Simulation summary

At the DFT (PBEsol) level, In substituting for Sn in SrLa2Sn2 in P4/mbm (1 in 12) shows a density of states within about 0.4 eV of the Fermi level of 0.809 states/eV per atom.

At the v2-sregTM level, Ge-site In (In_Ge) in Co₂CaSiGe in I4mm, #107 (11.1% In) shows a density of states within about 0.4 eV of the Fermi level of 0.488 states/eV per atom.

According to hybrid DFT (HSE06), a neutral Hg-on-Ni antisite (Hg_Ni) in NiHg₄ intermetallic in Im-3m, #229 (25-atom cell) has a density of states within about 0.4 eV of the Fermi level of 0.215 states/eV per atom.

At the hybrid DFT (HSE06) level, RuNiCu₂Al₄ intermetallic in Amm2, #38 shows a density of states within about 0.4 eV of the Fermi level of 0.228 states/eV per atom.

According to r²SCAN+D3(BJ), S-site Cl (Cl_S) (site 6 of 6) in WTaS₃Se in Pm, #6 (1 in 12) (remark: doubtful: the cells may differ in a second way, such as a distortion that only some of them made, so their differences needn't come from the stated change) has a density of states within about 0.4 eV of the Fermi level of 0.329 states/eV per atom.

According to BEEF-vdW, Ba-site Ca (Ca_Ba) (site 1 of 2) in 4H-RuBaO₃ in P6₃/mmc, #194 (1 in 8) has a density of states within about 0.4 eV of the Fermi level of 0.627 states/eV per atom.

According to rMS-RPBEl, K₂NbCl₆ (potassium niobium chloride) in P4/mnc, #128 has a density of states within about 0.4 eV of the Fermi level of 0.820 states/eV per atom.

At the hybrid DFT (HSE06) level, a neutral Sc vacancy defect (v_Sc) (site 1 of 2) in Sc₄InBiN₂ (scandium indium bismuth nitride) in P-6m2, #187 (32-atom cell) shows a density of states within about 0.4 eV of the Fermi level of 0.383 states/eV per atom.

At the vdW-DF3-opt2 level, A15 RhCr₃ in Pm-3n, #223 shows a density of states within about 0.4 eV of the Fermi level of 1.438 states/eV per atom.

According to rev-vdW-DF2, neutral interstitial Pt (Ptᵢ) in SrPt₄ZnSb (strontium platinum zinc antimonide) in P-1, #2 (42-atom cell) has a density of states within about 0.4 eV of the Fermi level of 0.331 states/eV per atom.

According to vdW-DF3-opt1, Si-site Sb (Sb_Si) (next to 1 Mo, 5 Si and 4 W) in TaW₂Mo₂Si₁₀ (tantalum tungsten molybdenum silicide) in I4/mmm, #139 (5% Sb) has a density of states within about 0.4 eV of the Fermi level of 0.188 states/eV per atom.

According to rVV10, neutral interstitial Co (Coᵢ) in Co₃Te₄ (cobalt telluride) in R-3m, #166 (28-atom cell) has a density of states within about 0.4 eV of the Fermi level of 0.897 states/eV per atom, a spin polarisation near the Fermi level of -26.77 %, a net spin moment of the cell of 6.272 μB and a largest spin moment on one atom of 0.965 μB.

At the DFT (PBEsol) level, Li₃MgO (lithium magnesium oxide) in R-3m, #166 shows a density of states within about 0.4 eV of the Fermi level of 0.405 states/eV per atom.

At the DFT-LDA level, WZnAl₂ intermetallic in I4/mmm, #139 shows a density of states within about 0.4 eV of the Fermi level of 0.108 states/eV per atom.

At the DFT-LDA level, VZn2CdGa3 in C2/m shows a density of states within about 0.4 eV of the Fermi level of 0.311 states/eV per atom, a shear modulus (Hill average) of 64.17 GPa, a Young's modulus (Hill average) of 161.8 GPa, a Poisson's ratio (Hill average) of 0.261, a longitudinal speed of sound in a polycrystal of 5.110 km/s and a transverse speed of sound in a polycrystal of 2.908 km/s.

At the HISS level, a neutral Sr interstitial in SrRh4Si3 in P4/mmm (32-atom cell) shows a density of states within about 0.4 eV of the Fermi level of 0.328 states/eV per atom.